At the r2SCAN+U level, K2CrCl5·H2O [Pnma] shows a hydrogen electric field gradient (V_zz) of 3.55 ×10²¹ V/m², an asymmetry parameter of the electric field gradient at H of 0.14, an absolute value of the nuclear quadrupole coupling constant of hydrogen of 0.245 MHz and a highest ν_NQR(H) of 0.192 MHz.
At the DFT-r2SCAN level, YZrFe10 [Pmmm] shows an yttrium electric field gradient (V_zz) of 7.19 ×10²¹ V/m², an asymmetry parameter of the electric field gradient at Y of 0.01, a zirconium electric field gradient (V_zz) of 10.1 ×10²¹ V/m², an asymmetry parameter of the electric field gradient at Zr of 0.09, an absolute value of the nuclear quadrupole coupling constant of zirconium of 42.9 MHz and a highest ν_NQR(Zr) of 12.9 MHz.
At the DFT-r2SCAN level, EuBe13 [Fm-3c] shows a europium electric field gradient (V_zz) of 0.00 ×10²¹ V/m².
At the DFT-r2SCAN level, BaBe2(AsO4)2 [P-3m1] shows a barium electric field gradient (V_zz) of 9.38 ×10²¹ V/m², an asymmetry parameter of the electric field gradient at Ba of 0.00, an absolute value of the nuclear quadrupole coupling constant of barium of 53.5 MHz, a highest ν_NQR(Ba) of 26.8 MHz, a beryllium electric field gradient (V_zz) of 0.076 ×10²¹ V/m² and an asymmetry parameter of the electric field gradient at Be of 0.00.
At the DFT-r2SCAN level, ScMgAg2 [P4/mmm] shows a scandium electric field gradient (V_zz) of -0.27 ×10²¹ V/m², an asymmetry parameter of the electric field gradient at Sc of 0.00, an absolute value of the nuclear quadrupole coupling constant of scandium of 1.46 MHz, a highest ν_NQR(Sc) of 0.312 MHz, a magnesium electric field gradient (V_zz) of -0.51 ×10²¹ V/m² and an asymmetry parameter of the electric field gradient at Mg of 0.00.
According to r2SCAN+U, yttrium manganite [P2_1/c] has an yttrium electric field gradient (V_zz) of -6.26 ×10²¹ V/m², an asymmetry parameter of the electric field gradient at Y of 0.57, a manganese electric field gradient (V_zz) of -1.80 ×10²¹ V/m², an asymmetry parameter of the electric field gradient at Mn of 0.65, an absolute value of the nuclear quadrupole coupling constant of manganese of 14.4 MHz and a highest ν_NQR(Mn) of 4.02 MHz.
According to DFT-r2SCAN, BaRuV2O8 [C2/m] has a barium electric field gradient (V_zz) of -14.8 ×10²¹ V/m², an asymmetry parameter of the electric field gradient at Ba of 0.21, an absolute value of the nuclear quadrupole coupling constant of barium of 84.5 MHz, a highest ν_NQR(Ba) of 42.6 MHz, a ruthenium electric field gradient (V_zz) of 16.3 ×10²¹ V/m² and an asymmetry parameter of the electric field gradient at Ru of 0.19.
At the r2SCAN+U level, Ba2Sr2Y2Cu6O13 [Fmm2] shows a barium electric field gradient (V_zz) of 11.5 ×10²¹ V/m², an asymmetry parameter of the electric field gradient at Ba of 0.05, an absolute value of the nuclear quadrupole coupling constant of barium of 65.4 MHz, a highest ν_NQR(Ba) of 32.7 MHz, a strontium electric field gradient (V_zz) of -5.24 ×10²¹ V/m² and an asymmetry parameter of the electric field gradient at Sr of 0.82.
According to DFT-r2SCAN, LuCuOS [P4/nmm] has a lutetium electric field gradient (V_zz) of 18.5 ×10²¹ V/m², an asymmetry parameter of the electric field gradient at Lu of 0.00, an absolute value of the nuclear quadrupole coupling constant of lutetium of 1564 MHz, a highest ν_NQR(Lu) of 335 MHz, a copper electric field gradient (V_zz) of -0.38 ×10²¹ V/m² and an asymmetry parameter of the electric field gradient at Cu of 0.00.
At the r2SCAN+rVV10 level, Tl2BaSn2Se4 [C2/m] shows a thallium electric field gradient (V_zz) of -8.84 ×10²¹ V/m², an asymmetry parameter of the electric field gradient at Tl of 0.26, a barium electric field gradient (V_zz) of -8.94 ×10²¹ V/m², an asymmetry parameter of the electric field gradient at Ba of 0.67, an absolute value of the nuclear quadrupole coupling constant of barium of 51.0 MHz and a highest ν_NQR(Ba) of 27.3 MHz.
According to DFT-r2SCAN, LaRh6Ge3Sb [P-6m2] has a lanthanum electric field gradient (V_zz) of -6.74 ×10²¹ V/m², an asymmetry parameter of the electric field gradient at La of 0.00, an absolute value of the nuclear quadrupole coupling constant of lanthanum of 33.6 MHz, a highest ν_NQR(La) of 7.20 MHz, a germanium electric field gradient (V_zz) of 7.69 ×10²¹ V/m² and an asymmetry parameter of the electric field gradient at Ge of 0.40.
At the r2SCAN+rVV10 level, Ba2GeN [Pnma] shows a germanium electric field gradient (V_zz) of -5.75 ×10²¹ V/m², an asymmetry parameter of the electric field gradient at Ge of 0.88, an absolute value of the nuclear quadrupole coupling constant of germanium of 27.2 MHz, a highest ν_NQR(Ge) of 4.24 MHz, a nitrogen electric field gradient (V_zz) of 2.59 ×10²¹ V/m² and an asymmetry parameter of the electric field gradient at N of 0.49.
At the DFT-r2SCAN level, CaGeN2 [Pna21] shows a calcium electric field gradient (V_zz) of -4.17 ×10²¹ V/m², an asymmetry parameter of the electric field gradient at Ca of 0.38, an absolute value of the nuclear quadrupole coupling constant of calcium of 4.11 MHz, a highest ν_NQR(Ca) of 0.869 MHz, a germanium electric field gradient (V_zz) of -2.83 ×10²¹ V/m² and an asymmetry parameter of the electric field gradient at Ge of 0.78.
At the r2SCAN+rVV10 level, KZnInSe3 [P2_1/m] shows a potassium electric field gradient (V_zz) of -0.40 ×10²¹ V/m², an asymmetry parameter of the electric field gradient at K of 0.46, an absolute value of the nuclear quadrupole coupling constant of potassium of 0.587 MHz, a highest ν_NQR(K) of 0.304 MHz, a zinc electric field gradient (V_zz) of -1.25 ×10²¹ V/m² and an asymmetry parameter of the electric field gradient at Zn of 0.76.
At the r2SCAN+rVV10 level, Fr2Mg2Te3 [C2/m] shows a francium electric field gradient (V_zz) of 15.8 ×10²¹ V/m², an asymmetry parameter of the electric field gradient at Fr of 0.93, a magnesium electric field gradient (V_zz) of -0.48 ×10²¹ V/m², an asymmetry parameter of the electric field gradient at Mg of 0.78, an absolute value of the nuclear quadrupole coupling constant of magnesium of 2.33 MHz and a highest ν_NQR(Mg) of 0.639 MHz.
At the DFT-r2SCAN level, Cu2FeAl [P4/mmm] shows an aluminum electric field gradient (V_zz) of 1.57 ×10²¹ V/m², an asymmetry parameter of the electric field gradient at Al of 0.00, an absolute value of the nuclear quadrupole coupling constant of aluminum of 5.57 MHz and a highest ν_NQR(Al) of 1.67 MHz.